{"formula": "H-terminated Ge(111) (one H per surface Ge atom)", "case": "etch step (*Ge)Si(OH)3 + HCl(g) → *GeH + SiCl(OH)3(g) (HCl breaking the last Si-Ge back bond), A_cell = 1.25 nm²", "xc": "r²SCAN+rVV10", "d(Ge–H) of the new bond in the product [Å]": 1.54}